{"formula": "rhodium metal", "sg": "Fm3̄m", "case": "(110)-oriented single crystal, current direction [11̄0], completely diffuse boundary scattering at the surfaces", "xc": "r²SCAN + a Boltzmann size-effect model", "remark": "not checked against measurements", "square-wire resistivity at 295 K (5 nm wide) [μΩ cm]": 9.97, "square-wire resistivity at 295 K (10 nm wide) [μΩ cm]": 7.27, "square-wire resistivity at 295 K (20 nm wide) [μΩ cm]": 5.87}
{"formula": "aluminum antimonide", "sg": "F4̄3m", "case": "glide on (111) with slip vector 1/2[11̄0], shuffle set, n = 2×10²⁰ cm⁻³", "xc": "LDA on r²SCAN geometries", "remark": "not checked against measurements", "unstable stacking fault energy (relaxed only along the normal) [mJ/m²]": 797}
{"formula": "anatase TiO2", "case": "(001) film at -2% biaxial strain, space group I41/amd", "xc": "r²SCAN+rVV10", "remark": "not checked against measurements", "share of O in the valence band edge": 0.98, "share of Ti in the conduction band edge": 0.98}
{"formula": "AlN(101̄0) surface passivated with one fluorine atom on every top-layer aluminum and one hydrogen atom on every top-layer nitrogen", "case": "etch step *NH + HBr(g) → Br (on 1 Al) + *NH-H (HBr splitting its H-Br bond), in-plane cell area of 0.93 nm²", "xc": "r²SCAN+rVV10", "remark": "charges from the smooth valence density", "total Bader charge of the atoms that came from the gas (at the transition state) [e]": -0.21, "total Bader charge of the atoms that came from the gas (with the products adsorbed) [e]": -0.26}
{"formula": "[Ni(C₂H₆NO)(H₂O)₄]⁺(aq)", "case": "octahedral, triplet, ligand bound by 1 alcohol O and 1 amine N; ligand, in any protonation state: ethanolamine", "xc": "B3LYP-D4/C-PCM with no outer waters", "bond length from Ni to the ligand's alcohol O [Å]": 1.992, "bond length from Ni to the ligand's amine N [Å]": 2.080, "shortest bond length from Ni to water [Å]": 2.141, "longest bond length from Ni to water [Å]": 2.151}
{"formula": "gaseous InOI⁻", "case": "doublet, anion of: iodooxoindium", "xc": "ωB97X-D3(BJ)", "In-O distance [Å]": 1.939, "In-I distance [Å]": 2.843, "I-In-O angle [degrees]": 121}
{"formula": "diamond cubic silicon", "case": "Bi–vacancy pair (Bi(Si)–V(Si)), μ_tot(q = +1) = 2 μB, μ_tot(q = 0) = 1 μB", "xc": "HISS", "remark": "the spin is unsure; may be a broken-symmetry spin state; this method missed its lab check", "transition level above valence band (+1/0) [eV]": 0.29, "transition level below conduction band (+1/0) [eV]": 1.13}
{"formula": "boron nitride", "sg": "F4̄3m", "case": "interstitial Ni atom, charge-neutral", "xc": "HSE06 hybrid DFT", "on-site force constant of Ni (softest direction) [eV/Å²]": 15.3, "on-site force constant of Ni (intermediate direction) [eV/Å²]": 32.8, "on-site force constant of Ni (stiffest direction) [eV/Å²]": 59.7}
{"formula": "(1̄01) twin boundary of monoclinic HfO₂", "xc": "r2SCAN meta-GGA", "remark": "not checked against measurements", "work of separation [J/m²]": 2.49}
{"formula": "Cs₂AgAuCl₆", "sg": "Fm3̄m", "case": "at the r2SCAN equilibrium geometry", "xc": "DFT (PBEsol)", "remark": "without dispersion, so weakly bound layers or chains may lie too far apart", "mean Fermi velocity [×10⁵ m/s]": 6.13}
{"formula": "molybdenum", "sg": "Im3̄m", "case": "[111] tensile test at a constant confining pressure of 8 GPa, other stresses relaxed, stress and strain measured from the hydrostatically compressed state", "xc": "r2SCAN meta-GGA", "volume change (at 1% tensile strain) [%]": 0.3, "volume change (at 2.5% tensile strain) [%]": 0.9, "volume change (at 5% tensile strain) [%]": 1.7, "volume change (at 7.5% tensile strain) [%]": 2.6, "volume change (at 10% tensile strain) [%]": 3.4, "volume change (at 12.5% tensile strain) [%]": 4.3}
{"formula": "a-InGaZnO₄ (low density, 4.75 g/cc)", "case": "13 non-hydroxyl O atoms (those within 4 Å of the defect) at interstitial H (charge -1; as a hydroxyl; nearest metals Ga at 2.5 Å, Zn at 2.5 Å, Ga at 2.9 Å, Zn at 2.9 Å and Zn at 3.2 Å)", "xc": "r2SCAN meta-GGA", "remark": "not checked against measurements; a learned potential made the glass; metals trap two of the electrons, and in HSE06 such forms are almost never as stable as charge +1; includes a lasting rearrangement of the glass; without the cell's charged background, about 0.2 eV higher per unit of positive charge", "mean initial-state O 1s binding-energy shift (relative to the same atoms without the defect) [eV]": -0.12}
{"formula": "amorphous In-Ga-Zn-O (In:Ga:Zn = 1:1:2)", "case": "Zn atom (bonded to 4 O; 3.31 Å from the defect) at interstitial H (charge -1; as a hydroxyl; nearest metals Zn at 2.5 Å, Zn at 2.5 Å, Zn at 2.6 Å, Ga at 2.7 Å and In at 2.8 Å)", "xc": "r2SCAN meta-GGA", "remark": "not checked against measurements; a learned potential made the glass; metals trap two of the electrons, and in HSE06 such forms are almost never as stable as charge +1; includes a lasting rearrangement of the glass; without the cell's charged background, about 0.2 eV higher per unit of positive charge; with the core hole its sign may differ", "initial-state Zn 1s binding-energy shift (relative to its element's mean in the defect-free film) [eV]": -0.34, "initial-state Zn 1s binding-energy shift (relative to the same atom without the defect) [eV]": -0.16}
{"formula": "gas-phase reaction Mo(NtBu)2H(NMe2) → Mo(NtBu)2 + HNMe2", "xc": "r²SCAN-D4//PBE0-D3(BJ)", "remark": "not checked against measurements; the saddle lies below the separated products; the products need a change of spin", "activation enthalpy at 298 K (one step) [kJ/mol]": 185.5}
{"formula": "a-C:H network whose H atomic fraction is 36% (represented by C₉₆H₅₄)", "case": "one NH3 molecule, at one cell's bottleneck, in a ring of 21 C atoms, centred 1.25 Å from the nearest atom of the undisturbed glass, closest contact H to H 1.65 Å, at the transition state", "xc": "r²SCAN+rVV10", "remark": "the glass is a bond-switching model; for the intact gas, which may also react with the glass", "harmonic wavenumber of the guest with the glass held still (7th highest mode) [cm-1]": 580, "harmonic wavenumber of the guest with the glass held still (8th highest mode) [cm-1]": 390, "harmonic wavenumber of the guest with the glass held still (9th highest mode) [cm-1]": 270, "harmonic wavenumber of the guest with the glass held still (10th highest mode) [cm-1]": 210, "harmonic wavenumber of the guest with the glass held still (11th highest mode) [cm-1]": 180}
{"formula": "one Mg atom on free-standing monolayer 1H-TaS2 with one S vacancy in the upper face", "case": "at the transition state for passing through", "xc": "rev-vdW-DF2", "deformation energy of the sheet [eV]": 4.07}
{"formula": "O vacancy near the amorphous HfO₂/amorphous InGa₃Zn₂O₈ interface", "case": "d_int = 0.7 Å (in a-InGa₃Zn₂O₈, from interface #1)", "xc": "HSE06 hybrid DFT", "remark": "one site in one model; a metastable level; the glass itself may hold the carrier; includes a wider rearrangement of the stack; this method missed its lab check", "transition level above valence band of amorphous InGa3Zn2O8 (+1/0) [eV]": 2.33}
{"formula": "gaseous TiMe2", "case": "name: dimethyltitanium", "xc": "B2GP-PLYP-D3(BJ)//ωB97X-D3(BJ)", "remark": "the singlet is spin-contaminated, so the true gap is probably about twice this", "electronic energy of the singlet relative to the triplet [eV]": 0.38}
{"formula": "perovskite polymorph of KNbO₃", "case": "(001) film at -1% biaxial strain, space group Cm, pseudocubic axes a ≤ b, single domain at 0 K and fixed strain", "xc": "r²SCAN+rVV10 with PBEsol's Born charges and ε∞", "remark": "this method missed its lab check; functionals give different space groups; the cell is polar, so this may be a frozen ferroelectric's response", "permittivity between fields of ±1 MV/cm (normal to the film)": 20.8, "polarization induced by 1 MV/cm (normal to the film, in the stiffer sense) [μC/cm²]": 1.69, "energy density stored at 1 MV/cm (normal to the film, in the stiffer sense) [J/cm³]": 0.82}
{"formula": "BCl* + H* -> HCl* + B* step on the Co(0001) slab", "xc": "rev-vdW-DF2", "remark": "not checked against measurements", "reaction energy (each species adsorbed separately) [eV]": 2.04}
{"formula": "methylated amorphous SiO₂ with 2.8 Si-CH₃/nm² and 1.4 OH/nm² (model of SiOCH)", "case": "reaction O-H* + Ru(EtCp)2 → O-Ru(EtCp)* + EtCpH (Ru(EtCp)2 = bis(ethylcyclopentadienyl)ruthenium) at a full inhibitor layer of 1,3-dimethylimidazol-2-ylidene (bound by IMe + H* → C5H9N2*; 0.7 per nm²), in-plane cell area 1.45 nm², pressure of the gas 10 Pa", "xc": "transition-state theory on r²SCAN+rVV10", "remark": "not checked against measurements; one patch of a glass that a learned potential made; the slab may have a lower form; with estimated vibrations", "log10 of the rate constant of desorption of the gaseous product in s⁻¹ (250 °C)": 4.4, "log10 of the reaction probability per collision (250 °C)": -20.1}
{"formula": "dinickel silicide", "sg": "Pnma", "case": "Ni_Si–V_Si defect complex", "xc": "r²SCAN + transition-state theory with r²SCAN vibrations", "remark": "this method missed its lab check on diffusion in compounds; a lower path may exist; uses lower magnetic states in which it wasn't relaxed", "log10 of the defect's own diffusion coefficient in cm²/s at 300 °C (along a)": -21.1}
{"formula": "gaseous RuH2Cl⁻", "case": "anion of: chlorodihydridoruthenium", "xc": "ωB97M-V//ωB97X-D3(BJ)", "ground-state spin multiplicity": 3}
{"formula": "4H-SiC", "sg": "P63mc", "case": "Cr on Si's site, in its lowest form at each charge", "xc": "r2SCAN meta-GGA", "remark": "not checked against measurements", "relaxation volume (charge 0) [Å³]": 3.0, "slope of the formation energy with tensile biaxial strain in the (001) plane (charge 0) [meV/%]": -88, "slope of the formation energy with tensile strain under uniaxial stress along [100] (charge 0) [meV/%]": -35}
{"formula": "amorphous In-Ga-Zn-O (In:Ga:Zn = 2:1:1)", "case": "O atom (bonded to 2 In and 2 Zn; 2.94 Å from the defect) at an O vacancy holding one H (charge +1; as H on metal; the missing O was bonded to 2 In and 2 Zn; nearest metals Zn at 2.0 Å, In at 2.2 Å, In at 2.2 Å, Zn at 2.5 Å and Zn at 3.5 Å)", "xc": "r2SCAN meta-GGA", "remark": "such values missed their lab check; a learned potential made the glass", "quadrupole coupling C_Q of ¹⁷O [MHz]": -1.98, "field-gradient asymmetry η": 0.83}
{"formula": "bare Ir(111)", "case": "surface Ir atom (bonded to 9 Ir, and to Cl of the adsorbate; 0.1 Å above the adsorbate-free surface's top heavy atom; one of 2 alike) beside intact adsorbed HfCl4, coverage 0.98 per nm²", "xc": "r²SCAN+rVV10", "shortest bond length Ir-Ir [Å]": 2.70, "longest bond length Ir-Ir [Å]": 2.78, "bond length Ir-Cl (to the adsorbate) [Å]": 2.46}
{"formula": "Ge DB (Ge_2Si back-bonded) near SiO₂/relaxed Si₀.₂₅Ge₀.₇₅(001)", "case": "0.5 Å into the Si0.25Ge0.75 from interface 2, total charge +1, reaction: Ge-H + H on an anion → bare Ge + H2", "xc": "r²SCAN + harmonic transition-state theory", "remark": "one path at one site in one model; only H's modes are counted; no tunnelling; the same calculation in HSE06 missed its lab check", "kinetic isotope effect on the forward rate, hydrogen over deuterium (at 125 °C)": 3.0, "kinetic isotope effect on the forward rate, hydrogen over deuterium (at 400 °C)": 2.1, "kinetic isotope effect on the reverse rate, hydrogen over deuterium (at 125 °C)": 1.8, "kinetic isotope effect on the reverse rate, hydrogen over deuterium (at 400 °C)": 1.9}
{"formula": "wurtzite AlN co-doped with Li (8.33% of cation sites) and Hf (16.7% of cation sites)", "case": "zero stress, one Al₃₆Hf₈Li₄N₄₈ special quasirandom structure (SQS)", "xc": "HSE06 hybrid DFT", "remark": "this method missed its lab check", "calculated band gap (counting any defect levels) [eV]": 2.78}
{"formula": "dissociation of adsorbed Mo(NH)(OH)Cl₂ into adsorbed Mo(NH)(OH)Cl and Cl on Mo/N-terminated β-Mo₂N(001)", "xc": "RPBE//rev-vdW-DF2", "remark": "the program warned about an electronic state", "activation barrier from the adsorbed reactant [eV]": 0.74}
{"formula": "substrate-free ZrO₂ film 6 cation layers thick, cut parallel to the (001) plane of the tetragonal P42/nmc crystal", "case": "indices based on a 3.6 × 3.6 × 5.2 Å unit cell, bare surfaces", "xc": "LDA on r²SCAN+rVV10 geometries", "remark": "not checked against measurements", "surface energy (mean of both faces) [J/m²]": 1.66, "energy relative to the bulk monoclinic (P21/c) phase [meV per cation]": 502.1, "energy of the crystal that it was cut from relative to the bulk monoclinic (P21/c) phase [meV per cation]": 54.7, "magnitude of the difference between its faces' vacuum levels [eV]": 0.00}
{"formula": "free-standing (01-11) film of 6 cation layers cut from hexagonal (P-3m1) La2O3", "case": "Miller indices referred to a 3.9 × 3.9 × 6.1 Å cell, 2×1 surface cell, 1 H₂O adsorbed per 55 Å² cell on each surface", "xc": "PBEsol on r²SCAN+rVV10 geometries", "remark": "not checked against measurements", "energy relative to the bulk hexagonal (P-3m1) phase and free H2O at 0 K [meV per cation]": 73.8}
{"formula": "clean Ru(0001) surface", "case": "one impact of a neutral 25 eV Ar atom, incident along the normal, aimed at a point 0.1 Å from the middle of the widest gap between the top atoms, on a line that passes 1.46 Å from Ru at the top and 1.58 Å from Ru at the top, slab at 0 K, at the moment of the greatest force on the projectile", "xc": "r2SCAN meta-GGA", "remark": "not checked against measurements; one trajectory, not a mean", "potential energy (relative to the slab at rest and the projectile far away) [eV]": 14.82}